{"compound": "Ca4P2HBr", "space_group": "R-3m", "method": "r2SCAN meta-GGA", "elastic constant C13 [GPa]": 20.16, "elastic constant C33 [GPa]": 34.65, "elastic constant C44 [GPa]": 23.35, "Poisson's ratio (Hill average)": 0.240, "longitudinal speed of sound in a polycrystal [km/s]": 4.888, "transverse speed of sound in a polycrystal [km/s]": 2.858}
{"compound": "MgCd3Te4", "space_group": "P-4m2", "method": "DFT (PBEsol)", "elastic constant C13 [GPa]": 34.65, "elastic constant C33 [GPa]": 50.19, "elastic constant C44 [GPa]": 18.65, "Poisson's ratio (Hill average)": 0.350, "longitudinal speed of sound in a polycrystal [km/s]": 3.306, "transverse speed of sound in a polycrystal [km/s]": 1.589}
{"compound": "K2CaTa2O7", "space_group": "I4/mmm", "method": "DFT-LDA", "elastic constant C13 [GPa]": 51.46, "elastic constant C33 [GPa]": 167.1, "elastic constant C44 [GPa]": 34.58, "Poisson's ratio (Hill average)": 0.276, "longitudinal speed of sound in a polycrystal [km/s]": 5.864, "transverse speed of sound in a polycrystal [km/s]": 3.260}
{"compound": "KIrS2", "space_group": "P63/mmc", "method": "r2SCAN meta-GGA", "elastic constant C13 [GPa]": 42.68, "elastic constant C33 [GPa]": 92.73, "elastic constant C44 [GPa]": 33.76, "Poisson's ratio (Hill average)": 0.269, "longitudinal speed of sound in a polycrystal [km/s]": 4.673, "transverse speed of sound in a polycrystal [km/s]": 2.627}
{"compound": "Ni5Co2Sn", "space_group": "I4/mmm", "method": "DFT (PBEsol)", "elastic constant C13 [GPa]": 169.2, "elastic constant C33 [GPa]": 272.1, "elastic constant C44 [GPa]": 113.3, "largest spin moment on one atom [μB]": 1.717, "Poisson's ratio (Hill average)": 0.313}
{"compound": "CdWN2", "space_group": "P63/mmc", "system": "constrained to the ZnWN2 lattice", "method": "r2SCAN meta-GGA", "elastic constant C13 [GPa]": 338.9, "elastic constant C33 [GPa]": 746.6, "elastic constant C44 [GPa]": 169.1, "Poisson's ratio (Hill average)": 0.332, "longitudinal speed of sound in a polycrystal [km/s]": 7.145, "transverse speed of sound in a polycrystal [km/s]": 3.580}
{"compound": "CaPb2S3", "space_group": "P-3m1", "method": "HISS", "elastic constant C13 [GPa]": 44.46, "elastic constant C33 [GPa]": 99.07, "elastic constant C44 [GPa]": 48.17, "Poisson's ratio (Hill average)": 0.255, "longitudinal speed of sound in a polycrystal [km/s]": 4.268, "transverse speed of sound in a polycrystal [km/s]": 2.449}
{"compound": "TiSe", "space_group": "P-6m2", "system": "constrained to the ZrSe lattice", "method": "r2SCAN meta-GGA", "elastic constant C13 [GPa]": 17.98, "elastic constant C33 [GPa]": 153.4, "elastic constant C44 [GPa]": 59.46, "Poisson's ratio (Hill average)": 0.131, "longitudinal speed of sound in a polycrystal [km/s]": 4.888, "transverse speed of sound in a polycrystal [km/s]": 3.186}
{"compound": "CsCdP3O6", "space_group": "R3", "method": "DFT (PBEsol)", "elastic constant C13 [GPa]": 21.66, "elastic constant C33 [GPa]": 135.9, "elastic constant C44 [GPa]": 21.44, "Poisson's ratio (Hill average)": 0.286, "longitudinal speed of sound in a polycrystal [km/s]": 4.192, "transverse speed of sound in a polycrystal [km/s]": 2.295}
{"compound": "Pt5Mn", "space_group": "P4/mmm", "method": "r2SCAN meta-GGA", "remark": "not the ground state", "elastic constant C13 [GPa]": 191.9, "elastic constant C33 [GPa]": 312.8, "elastic constant C44 [GPa]": 74.43, "largest spin moment on one atom [μB]": 4.073, "Poisson's ratio (Hill average)": 0.360, "longitudinal speed of sound in a polycrystal [km/s]": 4.187}
{"compound": "MnCoP", "space_group": "P-62m", "method": "r2SCAN meta-GGA", "elastic constant C13 [GPa]": 98.90, "elastic constant C33 [GPa]": 282.2, "elastic constant C44 [GPa]": 115.3, "largest spin moment on one atom [μB]": 3.245, "Poisson's ratio (Hill average)": 0.234, "longitudinal speed of sound in a polycrystal [km/s]": 6.699}
{"compound": "Al4GaP5", "space_group": "I-4", "method": "r2SCAN meta-GGA", "elastic constant C13 [GPa]": 66.71, "elastic constant C33 [GPa]": 139.0, "elastic constant C44 [GPa]": 68.54, "Poisson's ratio (Hill average)": 0.256, "Vickers hardness (empirical estimate) [GPa]": 8.031, "longitudinal speed of sound in a polycrystal [km/s]": 7.746}
{"compound": "MoRh2", "space_group": "I4/mmm", "method": "HSE06 hybrid DFT", "elastic constant C13 [GPa]": 180.0, "elastic constant C33 [GPa]": 492.4, "elastic constant C44 [GPa]": 168.9, "Poisson's ratio (Hill average)": 0.276, "longitudinal speed of sound in a polycrystal [km/s]": 6.404, "transverse speed of sound in a polycrystal [km/s]": 3.560}
{"compound": "SrZnOTe", "space_group": "P63mc", "method": "DFT (PBEsol)", "elastic constant C13 [GPa]": 27.34, "elastic constant C33 [GPa]": 70.94, "elastic constant C44 [GPa]": 22.58, "Poisson's ratio (Hill average)": 0.288, "longitudinal speed of sound in a polycrystal [km/s]": 3.981, "transverse speed of sound in a polycrystal [km/s]": 2.173}
{"compound": "γ-MoC", "lab value": "MoC (hexagonal): Poisson's ratio 0.204", "method": "r2SCAN meta-GGA", "elastic constant C13 [GPa]": 165.8, "elastic constant C33 [GPa]": 893.1, "elastic constant C44 [GPa]": 264.7, "Poisson's ratio (Hill average)": 0.219, "longitudinal speed of sound in a polycrystal [km/s]": 8.978, "transverse speed of sound in a polycrystal [km/s]": 5.383}
{"compound": "VNi2", "space_group": "I4/mmm", "method": "HSE06 hybrid DFT", "elastic constant C13 [GPa]": 157.6, "elastic constant C33 [GPa]": 394.1, "elastic constant C44 [GPa]": 94.06, "Poisson's ratio (Hill average)": 0.349}
{"compound": "InSH", "space_group": "P-6m2", "system": "constrained to the ScSH lattice", "method": "r2SCAN meta-GGA", "elastic constant C13 [GPa]": 128.6, "elastic constant C33 [GPa]": 277.3, "elastic constant C44 [GPa]": 14.20, "Poisson's ratio (Hill average)": 0.443, "longitudinal speed of sound in a polycrystal [km/s]": 5.487, "transverse speed of sound in a polycrystal [km/s]": 1.758}
{"compound": "EuRuAs", "space_group": "P4/nmm", "method": "HSE06+D3(BJ)", "elastic constant C13 [GPa]": 53.90, "elastic constant C33 [GPa]": 88.14, "elastic constant C44 [GPa]": 33.84, "largest spin moment on one atom [μB]": 7.110, "Poisson's ratio (Hill average)": 0.252, "longitudinal speed of sound in a polycrystal [km/s]": 4.051}
{"compound": "TaRh2Al", "space_group": "P4/mmm", "method": "DFT (PBEsol)", "elastic constant C13 [GPa]": 173.5, "elastic constant C33 [GPa]": 364.7, "elastic constant C44 [GPa]": 136.6, "Poisson's ratio (Hill average)": 0.288, "longitudinal speed of sound in a polycrystal [km/s]": 5.719, "transverse speed of sound in a polycrystal [km/s]": 3.121}
{"compound": "Sr2NiO3Cl", "space_group": "P4/nmm", "method": "DFT (PBEsol)", "elastic constant C13 [GPa]": 39.34, "elastic constant C33 [GPa]": 56.55, "elastic constant C44 [GPa]": 40.66, "largest spin moment on one atom [μB]": 0.625, "Poisson's ratio (Hill average)": 0.230, "longitudinal speed of sound in a polycrystal [km/s]": 4.889}
{"compound": "Al2WO6", "space_group": "P-31m", "method": "DFT (PBEsol)", "elastic constant C13 [GPa]": 169.5, "elastic constant C33 [GPa]": 429.9, "elastic constant C44 [GPa]": 219.1, "Poisson's ratio (Hill average)": 0.226, "longitudinal speed of sound in a polycrystal [km/s]": 8.607, "transverse speed of sound in a polycrystal [km/s]": 5.119}
{"compound": "Mg2Cd2S3Se", "space_group": "R3m", "method": "DFT (PBEsol)", "elastic constant C13 [GPa]": 39.93, "elastic constant C33 [GPa]": 90.41, "elastic constant C44 [GPa]": 14.87, "median energy of the optical transitions [eV]": 5.893, "Poisson's ratio (Hill average)": 0.364, "longitudinal speed of sound in a polycrystal [km/s]": 4.587}
{"compound": "MgPdGa", "space_group": "I4mm", "method": "WC", "elastic constant C13 [GPa]": 67.47, "elastic constant C33 [GPa]": 106.6, "elastic constant C44 [GPa]": 66.20, "Poisson's ratio (Hill average)": 0.307}
{"compound": "YGaCO", "space_group": "R-3m", "method": "r2SCAN meta-GGA", "elastic constant C13 [GPa]": 96.02, "elastic constant C33 [GPa]": 259.9, "elastic constant C44 [GPa]": 93.56, "Poisson's ratio (Hill average)": 0.235, "longitudinal speed of sound in a polycrystal [km/s]": 7.187, "transverse speed of sound in a polycrystal [km/s]": 4.228}